With r²SCAN, we obtain for MgZnO2 (Pmc21) with Nb on 12.5% of the Mg sites (2.6×10²¹ cm⁻³) (ordered alloy, periodic array of neutral dopants, at the undoped r2SCAN lattice, site symmetry m) (remark: not checked against measurements) a mean nearest-neighbour distance of niobium of 2.058 Å, a shortest bond length around Nb of 2.022 Å, a largest distance from Nb to a nearest neighbor of 2.159 Å, a displacement Δr of Nb relative to the host lattice site of 0.33 Å, a M$_{tot}$ per dopant of 2.06 μB and a mean bond distance between the atom to be replaced and its first neighbours in the perfect host crystal of 1.964 Å.